Task: estimate the SCAN+rVV10 result for Zr$_2$Si$_2$SeS (#99) (remark: doubtful).
Answer: excess enthalpy over a mechanical mixture of P4/nmm ZrSiS and P4/nmm ZrSiSe 9.095 meV atom⁻¹